{"formula": "atomic O adsorbed on Mo(110) precovered with 1.7 PhEt per nm²", "case": "1.75 nm² cell, PhEt: ethylbenzene", "xc": "RPBE//rev-vdW-DF2", "remark": "the same calculation in rev-vdW-DF2 missed its lab check on clean surfaces; the search may have missed a lower arrangement of the layer; the clean surface's cell may differ in width", "adsorption energy difference from the bare surface (positive if weaker) [eV]": -0.02}
{"formula": "H2 adsorbate on Ru(0001) precovered with acetylacetonate (acac) at an areal density of 1.9 nm⁻²", "case": "1.59 nm² cell, acac: acetylacetonate", "xc": "RPBE//rev-vdW-DF2", "remark": "the same calculation in rev-vdW-DF2 missed its lab check on clean surfaces; an adsorbed state may be short-lived; it may split as it lands; the clean surface's cell may differ in width", "adsorption energy difference from the bare surface (positive if weaker) [eV]": 0.12}